r²SCAN predicts that ordered Cd0.5Hg0.5S0.5Te0.5 (space group R3m) (-3.6% biaxial strain in the (10-10) plane) has a unit-cell edge length a of 4.507 Å, a unit-cell parameter c of 41.62 Å, a D_calc of 6.703 g/cc, a mean nearest-neighbour distance of 2.613 Å, a minimum first-shell coordination distance d_min of Hg of 2.605 Å and a maximum first-shell Hg–neighbour separation r_max of 2.815 Å.
GGA-PBEsol gives CoAu3 (space group R-3m) an E_form of 0.2 eV/atom.
HSE gives ZrSi3CGe3 (space group Pmm2) an E_form of 0.1 eV/atom.
HSE predicts that CdGa4Bi4S (space group R3m) has an E_form of -0.2 eV/atom.
HSE gives BaMg2In2 (space group I4/mmm) (on the lattice of BaMg2Au2) a calculated VBM–CBM gap of 0.0 eV.
HSEsol gives rock-salt scandium monosulfide (+1.2% uniaxial strain along [110]) a N(E) within ~0.2 eV of EF of 0.404 states/eV per atom, a Fermi-surface average of vF of 9.389 10⁵ m/s, a strain energy per atom of 1.068 meV/atom and a uniaxial normal stress (compression negative) of 1.554 GPa.
HSE gives Sc2MnAuC (space group P4/mmm) (at 4 GPa) (remark: not the ground state) a N(E) within ~0.2 eV of EF of 0.293 states/eV per atom, a spin polarization near the Fermi level of 23.03 % and a maximum local spin moment of 3.598 μB.
GGA-PBEsol gives Zn2AsN3 (space group Cmc21) a lowest zone-centre optic mode frequency (negative when imaginary) of 118.4 1/cm, a mean electronic dielectric constant ε∞ of 6.409 and an isotropically averaged refractive index n(λ → ∞) of 2.531.
GGA-PBEsol gives monoclinic Y2O3 (space group C2/m) an εs of 22. As measured, Y2O3 (Ia-3) has a static permittivity of 15 (approximate value).
revPBE0 predicts that zinc-blende gallium(III) nitride (+0.75% uniaxial strain along [111]) has a calculated VBM–CBM gap of 3.7 eV. When unstrained GaN (zinc blende, F-43m) is measured, the band gap is 3.28 eV (direct).
GGA-PBEsol predicts that NbNi4 (space group I4/m) (remark: without LO-TO splitting) has a highest phonon wavenumber at q = 0 (without LO–TO splitting) of 247 1/cm.
rev-vdW-DF2 gives lanthanum tungsten nitride (LaWN3) (space group Pmc21) (remark: doubtful: it includes the strain energy of another functional's geometry) an E_form of -1.2 eV/atom.
SevenNet-l3i5 (machine-learned potential) gives Y2Mn4Sn3Si (space group Amm2) (remark: not the ground state) a K0 of 75 GPa.
r²SCAN+rVV10 gives Zr5Al2 (space group C2/m) (at 6 GPa) a V/N of 20 Å^3/atom.
GGA-PBEsol predicts that YTiB4 (space group Pmmm) has a calculated VBM–CBM gap of 0.0 eV.
GGA-PBEsol gives ordered Ta0.75Nb0.25As (space group C2) a V/N of 17 Å^3/atom.
HSE gives Al2SnSe (space group I-42d) (on the lattice of Al2SnTe) a calculated minimum direct energy gap of 0.872 eV.
M06-2X gives BaSr2Tl3S3Cl3 (space group Cm) (-1% biaxial strain in the (001) plane) a calculated minimum direct energy gap of 5.465 eV.
GGA-PBEsol gives HgCu4 (space group I4/m) a N(E) within ~0.2 eV of EF of 0.286 states/eV per atom, a Hill shear modulus of 35.47 GPa, a VRH-averaged elastic modulus E of 98.45 GPa, a stiffness matrix element C11 of 187.3 GPa, a stiffness matrix element C12 of 109.7 GPa and a stiffness matrix element C13 of 139.2 GPa.
PET-OMAD-S (machine-learned potential) gives CuZn2AlS4 (space group I-4) an E_form of -0.8 eV/atom.
r²SCANh predicts that Hf3TeS2H3Br3 (space group Cm) has a calculated VBM–CBM gap of 2.7 eV.
PET-OMAD-S (machine-learned potential) gives ordered GaP0.4As0.4Sb0.2 (space group R3m) (+1% biaxial strain in the (10-10) plane) a strain energy per atom of 1.812 meV/atom and a ⟨σ∥⟩ (tension positive) of 1.271 GPa.
DFT-LDA predicts that Al2SSe2 (space group Imm2) (remark: doubtful: it includes the strain energy of another functional's geometry) has an E_form of -0.9 eV/atom.
PET-OMat-S (machine-learned potential) predicts that CaLaAg4 (space group Imm2) has a lowest zone-centre optic mode frequency (negative when imaginary) of 56.96 1/cm.